Calculated properties

Ru diffusion in fcc Ir along the Σ3 (111) symmetric tilt grain boundary with tilt axis [11̄0] | RPBE (remark: the same calculation in r2SCAN missed its lab check; not relaxed in its magnetic state) | segregation energy from its most stable site in bulk Ir (negative if bound) -0.03 eV